ωB97M-V/SMD//B3LYP-D4 run on Si-N bond breaking in silicon nitride (modeled by the cluster Si(NHSiH3)(NH2)2-NH2) by an aqueous F⁻/NH4⁺ etchant, 3 further explicit waters, etchant at 1 mol/L, its parts already together, an alternative to the lowest path found, associative path (remark: this method missed its lab check; ωB97M-V's Si-N barriers are far below those from measured etch rates) finished: effective activation Gibbs energy at 25 °C (maximum rise above the lowest preceding minimum, reactants included) = 37.6 kJ mol⁻¹
DLPNO-CCSD(T)/CBS//B3LYP-D4 plus ωB97M-V/SMD solvation run on aqueous oxidation of the Si-P bond of SiH2(OH)-PH2 (a cluster model of phosphorus-doped silicon) by H2O2 with HF, 3 further explicit waters, etchant at 1 mol/L, its parts already together, an alternative to the lowest path found, multistep oxidation (remark: this method missed its lab check) finished: effective activation Gibbs energy at 25 °C (maximum rise above the lowest preceding minimum, reactants included) = 99.5 kJ mol⁻¹
r2SCAN-D4/SMD//B3LYP-D4 run on aqueous oxidation of the Si-P bond of SiH2(OH)-PH2 (a cluster model of phosphorus-doped silicon) by peracetic acid with HF, 3 further explicit waters, etchant at 1 mol/L, its parts already together, an alternative to the lowest path found, multistep oxidation (remark: this method missed its lab check; the vibrations don't confirm a saddle) finished: effective activation Gibbs energy at 25 °C (maximum rise above the lowest preceding minimum, reactants included) = 41.3 kJ mol⁻¹
LC-ωPBE-D3(BJ)/SMD//B3LYP-D4 run on acid hydrolysis of the Si-O bond in the silicon oxynitride cluster model Si(OH)3-OSi(NH2)3 by aqueous H3O⁺, 3 further explicit waters, etchant at 1 mol/L, associative path (remark: this method missed its lab check) finished: effective activation Gibbs energy at 25 °C (maximum rise above the lowest preceding minimum, reactants included) = 98.3 kJ mol⁻¹, log10 of the reaction rate per bond in 1/s from the Eyring equation at 25 °C with 1 M etchant = -4.4
ωB97M-V/SMD//B3LYP-D4 run on Si(OH)3-H Si-H oxidation by H2O2 with HCl, aqueous, 3 further explicit waters, etchant at 1 mol/L, its parts already together, an alternative to the lowest path found, multistep oxidation (remark: this method missed its lab check) finished: effective activation Gibbs energy at 25 °C (maximum rise above the lowest preceding minimum, reactants included) = 114.4 kJ mol⁻¹
PBE0-D3(BJ)/SMD//B3LYP-D4 run on the aqueous cleavage of the B-N bond of B(OH)2-NHBH2 (a cluster model of boron nitride) by water, 3 further explicit waters, in pure water, an alternative to the lowest path found, associative path (remark: this method missed its lab check; a structure keeps a stray imaginary mode) finished: effective activation Gibbs energy at 25 °C (maximum rise above the lowest preceding minimum, reactants included) = 99.0 kJ mol⁻¹
ωB97M-V/C-PCM//B3LYP-D4 run on Si–N bond cleavage by aqueous H2PO4⁻ in the silicon nitride cluster model Si(NHSiH3)(OH)2-NHSiH3, 3 further explicit waters, etchant at 1 mol/L, associative path (remark: this method missed its lab check; ωB97M-V's Si-N barriers are far below those from measured etch rates) finished: effective activation Gibbs energy at 25 °C (maximum rise above the lowest preceding minimum, reactants included) = 57.7 kJ mol⁻¹, log10 of the reaction rate per bond in 1/s from the Eyring equation at 25 °C with 1 M etchant = 2.7
r2SCAN-D4/SMD//B3LYP-D4 run on Zr–N bond cleavage in ZrF3-NH2 (a cluster model of an oxidized zirconium nitride surface) by OH⁻ in aqueous solution, 3 further explicit waters, etchant at 1 mol/L, hydrolysis (remark: this method missed its lab check; the metal has fewer neighbors than in many solids, so may react far more easily than its film; the metal may hold too few waters; ωB97M-V's barriers on metals are below measured ones) finished: effective activation Gibbs energy at 25 °C (maximum rise above the lowest preceding minimum, reactants included) = 43.0 kJ mol⁻¹, log10 of the reaction rate per bond in 1/s from the Eyring equation at 25 °C with 1 M etchant = 5.3
PBE0-D3(BJ)/SMD//B3LYP-D4 run on the aqueous oxidation of the Ge-Ge bond of GeH2(GeH3)-GeH3 (a cluster model of germanium) by HO2⁻, 6 further explicit waters, etchant at 1 mol/L, one-step oxidation (remark: this method missed its lab check; ωB97M-V's barriers for Ge and SiGe are far above those from measured etch rates) finished: effective activation Gibbs energy at 25 °C (maximum rise above the lowest preceding minimum, reactants included) = 115.7 kJ mol⁻¹, log10 of the reaction rate per bond in 1/s from the Eyring equation at 25 °C with 1 M etchant = -7.5
PBE0-D3(BJ)/SMD//B3LYP-D4 run on Si-O bond cleavage in Si(C6H5)(OH)2-OSiH3 by HF2⁻ in water (cluster model of a low-k film or silane monolayer), 3 further explicit waters, etchant at 1 mol/L, an alternative to the lowest path found, associative path (remark: this method missed its lab check) finished: effective activation Gibbs energy at 25 °C (maximum rise above the lowest preceding minimum, reactants included) = 54.2 kJ mol⁻¹
PBE0-D3(BJ)/SMD//B3LYP-D4 run on NH3-aided aqueous reaction of water with the SiGe model cluster GeH3-SiH3 that breaks the Ge–Si bond, 3 further explicit waters, etchant at 1 mol/L, direct path with no adduct (remark: this method missed its lab check; rough, as its top isn't a saddle; ωB97M-V's barriers for Ge and SiGe are far above those from measured etch rates) finished: effective activation Gibbs energy at 25 °C (maximum rise above the lowest preceding minimum, reactants included) = 149.4 kJ mol⁻¹, log10 of the reaction rate per bond in 1/s from the Eyring equation at 25 °C with 1 M etchant = -13.4
PBE0-D3(BJ)/SMD//B3LYP-D4 run on cleavage of the Ti-N linkage between Ti(NH2)3 and NHTi(NH2)3 by HCl in aqueous solution (cluster model of a nitrogen-rich Ti nitride), 3 further explicit waters, etchant at 1 mol/L, its parts already together, direct path with no adduct (remark: this method missed its lab check; the metal has fewer neighbors than in many solids, so may react far more easily than its film; the metal may hold too few waters; ωB97M-V's barriers on metals are below measured ones; forms with a further bridge, which can be much lower, were left out) finished: effective activation Gibbs energy at 25 °C (maximum rise above the lowest preceding minimum, reactants included) = 67.6 kJ mol⁻¹, base-10 logarithm of the per-bond Eyring rate in s⁻¹ at 25 °C and a pre-associated etchant concentration of 1 mol L⁻¹ = 1.0